With hybrid DFT (HSE06), we obtain for Sr3SnTe4 (Pmm2) (-1% uniaxial strain along [001]) a calculated band gap E_g of 1.27 eV. Calculations on Zn3PrBi2 (P-3m1, #164) ((0001) plane strained biaxially by +2.4%) with hybrid DFT (HSE06) yield a calculated band gap E_g of 0.00 eV. Calculations on SrPd2Si2 (P4/nmm, #129) ([001], [110] shear strain component = +2.25%) with DFT (PBEsol) yield a calculated band gap E_g of 0.00 eV. With PBEsol+DMFT, we obtain for Co3Ni2 (P4/mmm, #123) ((110) plane strained biaxially by +2.25%) a calculated band gap E_g of 0.00 eV. Calculations on LiCo2SbSe4 (I-42m, #121) ((001) plane strained biaxially by -1%) with DFT (PBEsol) yield a calculated band gap E_g of 0.00 eV. With LDA (VWN), we obtain for Mn2PtPdNi2 (P4/mmm, #123) (under 6 GPa pressure) a calculated band gap E_g of 0.00 eV. Calculations on Cd3Hg2Zn3S8 (P3m1, #156) (under uniaxial strain of -1.5% in the [0001] direction) with r²SCANh yield a calculated band gap E_g of 1.63 eV. In the lab, unstrained NiAl3 (Pnma) shows a band gap of 0 eV (metallic, no gap). Calculations on nickel trialuminide (P6_3/mmc, #194) (in the unit cell of IrAl3) with TM yield a calculated band gap E_g of 0.00 eV.